Calculated properties

Within r2SCAN+rVV10//rev-vdW-DF2, cyclic surface species [CH2CH2CH2CH2CHCH] on the Si termination of Mo3Si(110) (remark: the same calculation in rev-vdW-DF2 missed its lab check on binding energies) is found to have a Gibbs free energy change on adsorption (harmonic) at 200 °C and 10 Pa of 0.53 eV, a Gibbs free energy change on adsorption (harmonic) at 300 °C and 10 Pa of 0.77 eV and a Gibbs free energy change on adsorption (harmonic) at 400 °C and 10 Pa of 1.01 eV.
Within rev-vdW-DF2, adsorbed (CH3)3CNH2 on Mo(111) (remark: this method missed its lab check on binding energies) is found to have a Gibbs free energy change on adsorption (harmonic) at 200 °C and 10 Pa of -0.10 eV, a Gibbs free energy change on adsorption (harmonic) at 300 °C and 10 Pa of 0.15 eV and a Gibbs free energy change on adsorption (harmonic) at 400 °C and 10 Pa of 0.40 eV.
Within RPBE//rev-vdW-DF2, MoF5 adsorbed on the (110) facet of Mo5Si3 with Si as the terminating layer (remark: the same calculation in rev-vdW-DF2 missed its lab check on binding energies; some starts fell apart, so it may be short-lived) is found to have a Gibbs free energy change on adsorption (harmonic) at 200 °C and 10 Pa of 0.34 eV, a Gibbs free energy change on adsorption (harmonic) at 300 °C and 10 Pa of 0.65 eV and a Gibbs free energy change on adsorption (harmonic) at 400 °C and 10 Pa of 0.95 eV.
AlCp adsorbed on Al-terminated θ-CuAl2(001) was studied in r2SCAN+rVV10//rev-vdW-DF2 (remark: the same calculation in rev-vdW-DF2 missed its lab check on binding energies), where its Gibbs free energy change on adsorption (harmonic) at 200 °C and 10 Pa equals -0.36 eV, its Gibbs free energy change on adsorption (harmonic) at 300 °C and 10 Pa equals -0.12 eV and its Gibbs free energy change on adsorption (harmonic) at 400 °C and 10 Pa equals 0.11 eV.
adsorbed N(CH3)3 on Cu(111) was studied in optB88-vdW//rev-vdW-DF2 (remark: the same calculation in rev-vdW-DF2 missed its lab check on binding energies), where its Gibbs free energy change on adsorption (harmonic) at 200 °C and 10 Pa equals 0.34 eV, its Gibbs free energy change on adsorption (harmonic) at 300 °C and 10 Pa equals 0.58 eV and its Gibbs free energy change on adsorption (harmonic) at 400 °C and 10 Pa equals 0.82 eV.
Within r2SCAN+rVV10//rev-vdW-DF2, Ru(cod)(CO)3 adsorbed on Ru(0001) (cod: 1,5-cyclooctadiene) (remark: the same calculation in rev-vdW-DF2 missed its lab check on binding energies; a ligand is bound by another atom than usual) is found to have a Gibbs free energy change on adsorption (harmonic) at 200 °C and 10 Pa of -3.20 eV, a Gibbs free energy change on adsorption (harmonic) at 300 °C and 10 Pa of -2.86 eV and a Gibbs free energy change on adsorption (harmonic) at 400 °C and 10 Pa of -2.52 eV.
a Ni(CO)4 surface species on NiSi(010) with Ni and Si in the outermost layer (axis lengths b < a < c) was studied in rev-vdW-DF2 (remark: this method missed its lab check on binding energies), where its Gibbs free energy change on adsorption (harmonic) at 200 °C and 10 Pa equals -0.16 eV, its Gibbs free energy change on adsorption (harmonic) at 300 °C and 10 Pa equals 0.13 eV and its Gibbs free energy change on adsorption (harmonic) at 400 °C and 10 Pa equals 0.43 eV.
Within rev-vdW-DF2, adsorbed CH3C(CH3)O on W(110) (remark: this method missed its lab check on binding energies) is found to have a Gibbs free energy change on adsorption (harmonic) at 200 °C and 10 Pa of -0.59 eV, a Gibbs free energy change on adsorption (harmonic) at 300 °C and 10 Pa of -0.30 eV and a Gibbs free energy change on adsorption (harmonic) at 400 °C and 10 Pa of -0.02 eV.
CH2NH adsorbed on the Si-terminated TiSi(210) surface (b < c < a) was studied in r2SCAN+rVV10//rev-vdW-DF2 (remark: the same calculation in rev-vdW-DF2 missed its lab check on binding energies), where its Gibbs free energy change on adsorption (harmonic) at 200 °C and 10 Pa equals -0.42 eV, its Gibbs free energy change on adsorption (harmonic) at 300 °C and 10 Pa equals -0.14 eV and its Gibbs free energy change on adsorption (harmonic) at 400 °C and 10 Pa equals 0.13 eV.
N2 adsorbed on the Si-terminated HfSi(210) surface (b < c < a) was studied in optB88-vdW//rev-vdW-DF2 (remark: the same calculation in rev-vdW-DF2 missed its lab check on binding energies), where its Gibbs free energy change on adsorption (harmonic) at 200 °C and 10 Pa equals 0.31 eV, its Gibbs free energy change on adsorption (harmonic) at 300 °C and 10 Pa equals 0.52 eV and its Gibbs free energy change on adsorption (harmonic) at 400 °C and 10 Pa equals 0.73 eV.
MoCl3/MoSi2(110) (tetragonal phase, Mo/Si-terminated) was studied in r2SCAN+rVV10//rev-vdW-DF2 (remark: the same calculation in rev-vdW-DF2 missed its lab check on binding energies), where its Gibbs free energy change on adsorption (harmonic) at 200 °C and 10 Pa equals -3.37 eV, its Gibbs free energy change on adsorption (harmonic) at 300 °C and 10 Pa equals -3.09 eV and its Gibbs free energy change on adsorption (harmonic) at 400 °C and 10 Pa equals -2.81 eV.
Hacac adsorbed on Si-terminated MnP-type RhSi(011) (axes b < a < c) (Hacac: acetylacetone (enol)) was studied in r2SCAN+rVV10//rev-vdW-DF2 (remark: the same calculation in rev-vdW-DF2 missed its lab check on binding energies), where its Gibbs free energy change on adsorption (harmonic) at 200 °C and 10 Pa equals -0.24 eV, its Gibbs free energy change on adsorption (harmonic) at 300 °C and 10 Pa equals 0.05 eV and its Gibbs free energy change on adsorption (harmonic) at 400 °C and 10 Pa equals 0.33 eV.
Within rev-vdW-DF2, AlClF2 adsorbed on the (110) facet of Al3Ti with Al as the terminating layer (remark: this method missed its lab check on binding energies) is found to have a Gibbs free energy change on adsorption (harmonic) at 200 °C and 10 Pa of -0.88 eV, a Gibbs free energy change on adsorption (harmonic) at 300 °C and 10 Pa of -0.62 eV and a Gibbs free energy change on adsorption (harmonic) at 400 °C and 10 Pa of -0.36 eV.
SiO adsorbed on the (111) facet of NiSi2 with Si as the terminating layer was studied in r2SCAN+rVV10//rev-vdW-DF2 (remark: the same calculation in rev-vdW-DF2 missed its lab check on binding energies), where its Gibbs free energy change on adsorption (harmonic) at 200 °C and 10 Pa equals -1.74 eV, its Gibbs free energy change on adsorption (harmonic) at 300 °C and 10 Pa equals -1.49 eV and its Gibbs free energy change on adsorption (harmonic) at 400 °C and 10 Pa equals -1.24 eV.
adsorbed CH3CH(CH3)CH3 on Al/Rh-terminated RhAl(110) was studied in optB88-vdW//rev-vdW-DF2 (remark: the same calculation in rev-vdW-DF2 missed its lab check on binding energies), where its Gibbs free energy change on adsorption (harmonic) at 200 °C and 10 Pa equals 0.55 eV, its Gibbs free energy change on adsorption (harmonic) at 300 °C and 10 Pa equals 0.77 eV and its Gibbs free energy change on adsorption (harmonic) at 400 °C and 10 Pa equals 1.00 eV.
CH3F adsorbed on the (10-12) facet of NbSi2 with Si as the terminating layer was studied in optB88-vdW//rev-vdW-DF2 (remark: the same calculation in rev-vdW-DF2 missed its lab check on binding energies), where its Gibbs free energy change on adsorption (harmonic) at 200 °C and 10 Pa equals 0.79 eV, its Gibbs free energy change on adsorption (harmonic) at 300 °C and 10 Pa equals 0.99 eV and its Gibbs free energy change on adsorption (harmonic) at 400 °C and 10 Pa equals 1.19 eV.
Within rev-vdW-DF2, cyclo[C(CH2CH3)CH2CH2CH2CH] adsorbed on Al-terminated RuAl(100) (remark: this method missed its lab check on binding energies) is found to have a Gibbs free energy change on adsorption (harmonic) at 200 °C and 10 Pa of 0.35 eV, a Gibbs free energy change on adsorption (harmonic) at 300 °C and 10 Pa of 0.64 eV and a Gibbs free energy change on adsorption (harmonic) at 400 °C and 10 Pa of 0.92 eV.
Within RPBE//rev-vdW-DF2, WCl5 on Si-terminated tetragonal WSi2(112) (remark: the same calculation in rev-vdW-DF2 missed its lab check on binding energies) is found to have a Gibbs free energy change on adsorption (harmonic) at 200 °C and 10 Pa of 0.13 eV, a Gibbs free energy change on adsorption (harmonic) at 300 °C and 10 Pa of 0.42 eV and a Gibbs free energy change on adsorption (harmonic) at 400 °C and 10 Pa of 0.70 eV.
a SiHBr3 surface species on C54-TiSi2(131) with Si and Ti in the outermost layer (axis lengths a < b < c) was studied in optB88-vdW//rev-vdW-DF2 (remark: the same calculation in rev-vdW-DF2 missed its lab check on binding energies; some starts fell apart, so it may be short-lived), where its Gibbs free energy change on adsorption (harmonic) at 200 °C and 10 Pa equals -0.04 eV, its Gibbs free energy change on adsorption (harmonic) at 300 °C and 10 Pa equals 0.21 eV and its Gibbs free energy change on adsorption (harmonic) at 400 °C and 10 Pa equals 0.46 eV.
Within r2SCAN+rVV10//rev-vdW-DF2, adsorbed CH3OH on Pt(111) (remark: the same calculation in rev-vdW-DF2 missed its lab check on binding energies) is found to have a Gibbs free energy change on adsorption (harmonic) at 200 °C and 10 Pa of 0.43 eV, a Gibbs free energy change on adsorption (harmonic) at 300 °C and 10 Pa of 0.65 eV and a Gibbs free energy change on adsorption (harmonic) at 400 °C and 10 Pa of 0.88 eV.
Within rev-vdW-DF2, an HEtCp molecule adsorbed on the (0001) surface of cobalt (EtCpH: 1-ethylcyclopentadiene) (remark: this method missed its lab check on binding energies) is found to have a Gibbs free energy change on adsorption (harmonic) at 200 °C and 10 Pa of -0.39 eV, a Gibbs free energy change on adsorption (harmonic) at 300 °C and 10 Pa of -0.10 eV and a Gibbs free energy change on adsorption (harmonic) at 400 °C and 10 Pa of 0.19 eV.
Within rev-vdW-DF2, SiCl3CH2CHCH2 on Ni-terminated δ-Ni2Si(100), indexed with b < a < c (remark: this method missed its lab check on binding energies) is found to have a Gibbs free energy change on adsorption (harmonic) at 200 °C and 10 Pa of -0.26 eV, a Gibbs free energy change on adsorption (harmonic) at 300 °C and 10 Pa of 0.04 eV and a Gibbs free energy change on adsorption (harmonic) at 400 °C and 10 Pa of 0.33 eV.
the cyclo[C(CH2)CHCHCHCH] ring adsorbed on Si-terminated PtSi(011) (b < a < c setting) was studied in rev-vdW-DF2 (remark: this method missed its lab check on binding energies), where its Gibbs free energy change on adsorption (harmonic) at 200 °C and 10 Pa equals -1.38 eV, its Gibbs free energy change on adsorption (harmonic) at 300 °C and 10 Pa equals -1.10 eV and its Gibbs free energy change on adsorption (harmonic) at 400 °C and 10 Pa equals -0.81 eV.
Within optB88-vdW//rev-vdW-DF2, CH3I adsorbed on N/Ti-terminated TiN(100) (remark: the same calculation in rev-vdW-DF2 missed its lab check on binding energies) is found to have a Gibbs free energy change on adsorption (harmonic) at 200 °C and 10 Pa of 0.50 eV, a Gibbs free energy change on adsorption (harmonic) at 300 °C and 10 Pa of 0.72 eV and a Gibbs free energy change on adsorption (harmonic) at 400 °C and 10 Pa of 0.93 eV.